DFT results

1. AgInP2O7 [P21/c]: HSE06 hybrid DFT optical permittivity ε_opt 2.84, refractive index 1.69, Δn 0.020, below-bandgap Fresnel reflectance 0.065, α_el 12.9 Å³ per formula unit